Computed values

Calculations on a sheet of BiSbIBr5 (+1.5% biaxial strain in its plane) with DFT-PBE (remark: doubtful) yield an electron affinity χ of 4.4 eV. Calculations on an atomically thin sheet of InGaSe₂ (biaxial in-plane strain ε = +2%) with DFT-HSE06 (remark: doubtful) yield an electron affinity χ of 4.2 eV. With AM05, we obtain for a sheet of Sc2Sb2S3Te3 an electron affinity χ of 4.2 eV. Calculations on an atomically thin sheet of BiSb₃Se₂Te₄ (uniaxial strain of +0.8% in the sheet plane, transverse to the shortest primitive vector) with DFT-PBE yield an electron affinity χ of 4.3 eV. Calculations on an atomically thin sheet of BiSb₃Se₃Te₃ with DFT-PBEsol (remark: doubtful) yield an electron affinity χ of 4.7 eV. With DFT-PBE, we obtain for an atomically thin sheet of ZnGeI₆ an electron affinity χ of 5.7 eV. Calculations on a sheet of SnCdSe2 (+3% uniaxial strain along a shortest lattice vector, other dimensions held) with DFT-PBE (remark: doubtful) yield an electron affinity χ of 4.3 eV. Calculations on an atomically thin sheet of Sb₄SSe₃Te₂ with PBE0@PBE yield an electron affinity χ of 4.3 eV.